Relaxed structures from a DFT study of the aqueous cleavage of the Si-O bond of Si(CH3)3-OSi(OH)3 (a cluster model of a silylated oxide or low-k film) by two HF; 3 further explicit waters, its parts already together

They can include metastable forms and fragments. Learned potentials proposed many of the starting structures.

The reactants' complex (3 C, 2 F, 20 H, 7 O and 2 Si atoms, singlet), relaxed in B3LYP-D4 in a continuum of water:
34
pbc="F F F"
C -2.049 -0.552 -2.875
Si -1.518 0.186 -1.249
C -1.825 2.021 -1.202
C -2.32 -0.686 0.187
O 0.157 -0.009 -1.097
Si 1.258 -1.206 -1.29
O 2.748 -0.544 -1.213
O 1.039 -2.393 -0.19
O 1.083 -1.967 -2.725
F 1.603 -1.554 2.346
F -0.342 1.972 2.459
O 1.164 1.985 0.624
O -0.231 -0.485 3.402
O 3.242 0.391 1.321
H -1.497 -0.102 -3.716
H -3.125 -0.372 -3.037
H -1.881 -1.641 -2.895
H -2.901 2.225 -1.335
H -1.278 2.535 -2.009
H -1.515 2.457 -0.24
H -3.415 -0.558 0.155
H -1.955 -0.28 1.144
H -2.101 -1.766 0.165
H 3.05 -0.18 -0.347
H 1.204 -2.169 0.751
H 0.971 -1.435 -3.527
H -0.299 0.456 3.088
H 0.808 1.367 -0.056
H 1.997 1.549 0.937
H 0.327 1.986 1.63
H -0.098 -0.444 4.363
H 0.781 -1.068 2.833
H 4.098 0.586 1.731
H 2.819 -0.307 1.865
